## clean (101̄0)-oriented GaN surface, surface Ga atom (bonded to H and 3 N; 0.1 Å above the adsorbate-free surface's top heavy atom; one of 2 alike) beside reacted Si2H6 (split into H4Si2 (on N) and 2 × H (on Ga)), at a coverage of 1.01/nm²
r2SCAN ΔSCF on r2SCAN+rVV10 geometries results
remark: its lab check passed, but had no case like this; other products may be lower
XPS chemical shift of Ga 2p3/2 from the substrate component: 0.36 eV
initial-state component of the Ga 2p3/2 binding energy shift with respect to the substrate line: 0.21 eV
Ga 2p3/2 core-level shift from the substrate line (final-state part only): 0.15 eV

## bare β-Ga₂O₃ (010) surface, surface Ga atom (bonded to 3 O, and to N of the adsorbate; 0.1 Å below the adsorbate-free surface's top heavy atom; one of 2 alike) beside intact adsorbed SiMe2(NMe2)2, at a coverage of 0.73/nm²
r2SCAN ΔSCF on r2SCAN+rVV10 geometries results
remark: its lab check passed, but had no case like this; the surface is metastable, as it has a lower form; at best metastable, as a reacted form is lower
XPS chemical shift of Ga 2p3/2 from the substrate component: 0.02 eV
initial-state component of the Ga 2p3/2 binding energy shift with respect to the substrate line: 0.16 eV
Ga 2p3/2 core-level shift from the substrate line (final-state part only): -0.14 eV